First-principles data

r²SCAN+rVV10 run on SrPd4Bi12 (Im-3, cubic) finished: reflectivity at 450 nm = 59 %, reflectivity at 550 nm = 62 %, reflectivity at 633 nm = 66 %, reflectivity at 650 nm = 66 %